Calculated properties

Calculations on TiNi$_{6}$Zn (P$\bar{6}$m2) with SevenNet-l3i5 (machine-learned potential) yield a Hill shear modulus of 61.05 GPa, a Hill-averaged Young's modulus of 165.8 GPa, an elastic stiffness constant C$_{11}$ of 293.4 GPa, an elastic stiffness constant C$_{12}$ of 167.6 GPa, an elastic stiffness constant C$_{13}$ of 131.4 GPa and an elastic stiffness constant C$_{33}$ of 298.1 GPa.
Calculations on La6InSn2 (P-62m) with PET-OMat-S (machine-learned potential) yield a Hill shear modulus of 11.72 GPa, a Hill-averaged Young's modulus of 31.84 GPa, an elastic stiffness constant C$_{11}$ of 55.03 GPa, an elastic stiffness constant C$_{12}$ of 33.46 GPa, an elastic stiffness constant C$_{13}$ of 33.50 GPa and an elastic stiffness constant C$_{33}$ of 37.50 GPa.
Calculations on La3NiAl3Ge2 (P-62m) with MACE-MPA-0 (machine-learned potential) yield a Hill shear modulus of 33.91 GPa, a Hill-averaged Young's modulus of 87.14 GPa, an elastic stiffness constant C$_{11}$ of 82.96 GPa, an elastic stiffness constant C$_{12}$ of 50.89 GPa, an elastic stiffness constant C$_{13}$ of 52.52 GPa and an elastic stiffness constant C$_{33}$ of 151.9 GPa.
With GFN1-xTB (tight binding), we obtain for ordered Si$_{0.5}$Ge$_{0.5}$ (P3m1) a Hill shear modulus of 38.02 GPa, a Hill-averaged Young's modulus of 97.80 GPa, an elastic stiffness constant C$_{11}$ of 133.1 GPa, an elastic stiffness constant C$_{12}$ of 53.07 GPa, an elastic stiffness constant C$_{13}$ of 42.53 GPa and an elastic stiffness constant C$_{33}$ of 143.3 GPa.
Calculations on K$_{2}$NiH$_{4}$ (I4/mmm) (in the unit cell of Rb$_{2}$NiH$_{4}$) with r2SCAN yield a Hill shear modulus of 6.93 GPa, a Hill-averaged Young's modulus of 16.54 GPa, an elastic stiffness constant C$_{11}$ of 19.44 GPa, an elastic stiffness constant C$_{12}$ of 4.70 GPa and an elastic stiffness constant C$_{13}$ of 1.79 GPa.
Calculations on PbMnWO$_{6}$ (P312) (in the unit cell of BaMnWO$_{6}$) with PBEsol yield a Hill shear modulus of 36.46 GPa, a Hill-averaged Young's modulus of 94.60 GPa, an elastic stiffness constant C$_{11}$ of 187.0 GPa, an elastic stiffness constant C$_{12}$ of 79.72 GPa, an elastic stiffness constant C$_{13}$ of 34.48 GPa and an elastic stiffness constant C$_{33}$ of 91.84 GPa.
Calculations on Hf$_{3}$Co$_{8}$Cu (R3m) with MACE-MPA-0 (machine-learned potential) yield a Hill shear modulus of 59.81 GPa, a Hill-averaged Young's modulus of 161.1 GPa, an elastic stiffness constant C$_{11}$ of 262.3 GPa, an elastic stiffness constant C$_{12}$ of 138.2 GPa, an elastic stiffness constant C$_{13}$ of 128.2 GPa and an elastic stiffness constant C$_{33}$ of 267.6 GPa.
With PBEsol, we obtain for KBaSb (F$\bar{4}$3m) a Hill shear modulus of 9.79 GPa, a Hill-averaged Young's modulus of 25.39 GPa, an elastic stiffness constant C$_{11}$ of 36.75 GPa, an elastic stiffness constant C$_{12}$ of 12.84 GPa and an elastic stiffness constant C$_{44}$ of 8.56 GPa.